Compound	Symmetry	Case	Method	Lowest optical phonon at the zone centre (negative if imaginary) [cm⁻¹]
Nb<sub>2</sub>TaN<sub>3</sub>	No. 44	-	DFT (PBEsol)	94.25
V<sub>3</sub>Ta<sub>2</sub>	No. 69	-	HSE06 hybrid DFT	48.03
Cu<sub>4</sub>FeS<sub>4</sub>	No. 121	under 1.5 GPa pressure	PET-OMat-S (machine-learned potential)	75.45
AlRhPt<sub>2</sub>	No. 123	-	DFT (PBEsol)	98.71